Simulation summary

Crystal  Space group  Functional  Result
Y₃Si₂Br  No. 164  PBEsol  calculated density 4.510 g cm⁻³; mean nearest-neighbour (NN) spacing 2.842 Å; unit-cell edge length a 4.089 Å; c 10.24 Å; mean distance between the bromine site and the 6 closest atoms 3.097 Å
Cd2SSe  P4/nmm  rev-vdW-DF2  calculated density 6.391 g cm⁻³; mean nearest-neighbour (NN) spacing 2.724 Å; unit-cell edge length a 3.953 Å; c 11.17 Å; mean distance between the cadmium site and the 3 closest atoms 2.767 Å
LaNaS₂  No. 166  PBEsol  calculated density 3.790 g cm⁻³; mean nearest-neighbour (NN) spacing 2.890 Å; unit-cell edge length a 4.185 Å; c 19.59 Å; min. NN distance for La 2.863 Å
TaMoS4  R3m  PBE+D3(BJ)  calculated density 6.299 g cm⁻³; mean nearest-neighbour (NN) spacing 2.432 Å; unit-cell edge length a 3.230 Å; c 35.47 Å; mean distance between the tantalum site and the 6 closest atoms 2.450 Å